Simulation summary

Crystal & Symmetry & System & Theory & Remark & Result \\
\hline
Mo$_{2}$SeTe$_{3}$ & #187 & Se-site Cl, 1 of 6 replaced & rev-vdW-DF2 & doubtful & total spin moment per cell 0.366 μB; highest spin magnetic moment among all atomic sites 0.085 μB \\
sodium iron oxide Na$_{4}$FeO$_{4}$ & #2 & Na-site Mg (site 3 of 4), 12.5% Mg-doped & DFT-r2SCAN & - & total spin moment per cell 8.999 μB; highest spin magnetic moment among all atomic sites 3.915 μB \\
Zr3TiO8 & I-42m & neutral Li interstitial, 24-atom cell & DFT-PBE & doubtful & total spin moment per cell 1 μB \\
C & - & substitutional B impurity in a sheet, 3.12% B-doped & DFT-HSE06 & - & total spin moment per cell 1 μB; highest spin magnetic moment among all atomic sites 0.129 μB \\
chalcopyrite AgGaSe2 & I-42d & Sb substituting for Se, 25% Sb & DFT-PBEsol & doubtful: the moment doesn't fit the electron count, so bands are partly filled on this k-mesh & total spin moment per cell 0.508 μB; highest spin magnetic moment among all atomic sites 0.095 μB \\
aluminum indium nitride Al$_{2}$InN$_{3}$ & #36 & neutral missing N atom (3-fold site), cell size N$_{atoms}$ = 48 & DFT-PBE & doubtful & total spin moment per cell 0.105 μB; highest spin magnetic moment among all atomic sites 0.006 μB \\
hafnium zirconium oxide HfZrO$_{4}$ & #88 & Zr-site Cu, 1 of 4 replaced & DFT-PBE & - & total spin moment per cell 1 μB; highest spin magnetic moment among all atomic sites 0.531 μB \\
Si$_{3}$Se$_{2}$O$_{4}$ & #5 & Si-site Sb (4-fold site), 1 of 9 replaced & DFT-PBEsol & doubtful & total spin moment per cell 0.333 μB; highest spin magnetic moment among all atomic sites 0.061 μB \\
calcium hafnium zirconium sulfide Ca$_{4}$Hf$_{3}$ZrS$_{12}$ & #6 & neutral missing S atom (site 7 of 12), cell size N$_{atoms}$ = 40 & r2SCAN+D3(BJ) & doubtful & total spin moment per cell 0.375 μB; highest spin magnetic moment among all atomic sites 0.136 μB \\
β-InSe & - & Se-site As, 1 of 16 replaced & PBE+D3(BJ) & doubtful & total spin moment per cell 0.214 μB; highest spin magnetic moment among all atomic sites 0.031 μB \\
InGaSeTe & P3m1 & As substituting for Te (site 2 of 4), 25% As & DFT (LDA) & doubtful & total spin moment per cell 0.053 μB; highest spin magnetic moment among all atomic sites 0.011 μB \\
molybdenum tungsten sulfide MoWS$_{4}$ & #187 & Mo-site Re, -1% (0001) epitaxial strain, dopant fraction 1/4 & PBE+D3(BJ) & doubtful & total spin moment per cell 0.196 μB; highest spin magnetic moment among all atomic sites 0.062 μB \\
GeSe & - & Se-site Cl in a sheet, -1% in-plane biaxial strain, 1 in 16 substituted & DFT-PBE & doubtful: the moment doesn't fit the electron count, so bands are partly filled on this k-mesh & total spin moment per cell 0.500 μB; highest spin magnetic moment among all atomic sites 0.024 μB \\
CrReO4 & P-43m & N substituting for O, 6.25% N & optB88-vdW & doubtful: the moment doesn't fit the electron count, so bands are partly filled on this k-mesh & total spin moment per cell 18.88 μB; highest spin magnetic moment among all atomic sites 3.807 μB \\
monoclinic LaTaO$_{4}$ & - & neutral missing Ta atom, cell size N$_{atoms}$ = 24 & DFT (LDA) & - & total spin moment per cell 1 μB; highest spin magnetic moment among all atomic sites 0.258 μB \\
Hf$_{2}$TiS$_{3}$Se$_{3}$ & #156 & Se-site As (site 1 of 3), 1 of 12 replaced & PBE+D3(BJ) & doubtful & total spin moment per cell 0.333 μB; highest spin magnetic moment among all atomic sites 0.048 μB \\
NaBiF2Br2 & P4mm & neutral Na vacancy, under +2% of biaxial strain in the (001) plane, 24-atom cell & DFT-PBE & doubtful & total spin moment per cell 1 μB \\
In$_{5}$SiGa$_{2}$Te$_{2}$Se$_{6}$ & #156 & dopants close together & PBE+D3(BJ) & doubtful & total spin moment per cell 0.216 μB; highest spin magnetic moment among all atomic sites 0.035 μB \\
SnC & P63mc & neutral Sn vacancy (site 1 of 3), 36-atom cell & DFT-PBE & doubtful: the moment doesn't fit the electron count, so bands are partly filled on this k-mesh & total spin moment per cell 2.771 μB; highest spin magnetic moment among all atomic sites 0.459 μB \\
sodium cadmium phosphide NaCdP & #186 & Cd-site Li, 1 of 8 replaced & PW91 & doubtful & total spin moment per cell 0.176 μB; highest spin magnetic moment among all atomic sites 0.037 μB \\
titanium oxide TiO$_{2}$ & #62 & Ti-site Nb, 1 of 8 replaced & LAK & doubtful: the moment doesn't fit the electron count, so bands are partly filled on this k-mesh & total spin moment per cell 0.743 μB; highest spin magnetic moment among all atomic sites 0.177 μB \\
SiO$_{2}$ & #155 & Si-site Al, 1 of 9 replaced & DFT-PBE & - & total spin moment per cell 1.001 μB; highest spin magnetic moment among all atomic sites 0.158 μB \\
indium gallium nitride InGa$_{2}$N$_{3}$ & #156 & neutral antisite Ga on the N sublattice (site 1 of 6), cell size N$_{atoms}$ = 36 & DFT-PBEsol & doubtful & total spin moment per cell 0.375 μB; highest spin magnetic moment among all atomic sites 0.039 μB \\
Al$_{3}$PAs$_{2}$ & #156 & neutral missing P atom, cell size N$_{atoms}$ = 24 & revPBE+D3(BJ) & doubtful: the moment doesn't fit the electron count, so bands are partly filled on this k-mesh & total spin moment per cell 0.778 μB; highest spin magnetic moment among all atomic sites 0.050 μB \\